* cubic YPt<sub>2</sub>Al (Fm-3m, cubic): DFT-r2SCAN magnetic moment per atom 0.00 μB per atom
* NbMoSi4 (P4/mmm): DFT-r2SCAN formation energy per atom -0.44 eV/atom
* rhombohedral HgBr (R-3m, rhombohedral): optB86b-vdW magnetic moment per atom 0.00 μB per atom
* NaNbSi2O7·3H2O (Cc): DFT-HSE06 computed E<sub>gap</sub> 5.43 eV
* tetragonal Bi<sub>2</sub>O<sub>2</sub>ICl (P4mm, tetragonal): r2SCAN+D4 electron DOS mass 0.46 m0, smallest vertical gap to the next band up among states near the conduction band edge 0.69 eV, minimum directional electron effective mass 0.29 m0, effective electron mass m<sub>n</sub>* in the direction of largest mass 1.20 m0, splitting between the lowest and next conduction bands at the conduction band minimum 0.69 eV, hole DOS mass 3.27 m0
* orthorhombic TaNb<sub>2</sub>MoCo<sub>2</sub> (Fmm2, orthorhombic): DFT-PBEsol clean-limit coherence length 152 nm, λ⟨ω²⟩ 216 meV², superconducting gap variation over the Fermi surface 33 %, defect-free London length λ<sub>L</sub> 77 nm, Allen–Dynes logarithmic average frequency 17.7 meV
* Ba2AcSbO6 (R-3): derived from HSE06 and from the Bethe-Salpeter equation (on r2SCAN's bands) lowest singlet exciton energy (minimum HSE06 direct gap minus exciton binding energy) 5.10 eV
* tetragonal Na<sub>2</sub>Li<sub>4</sub>S<sub>3</sub> (I4/mmm, tetragonal): the Bethe-Salpeter equation (on r2SCAN's bands) E<sub>b</sub>^BSE (lowest singlet exciton) 0.516 eV, energy of the first bright exciton relative to the lowest singlet exciton 0.000 meV, total oscillator strength of the lowest bright exciton 1.37 per nm³, exciton singlet–triplet splitting 70.2 meV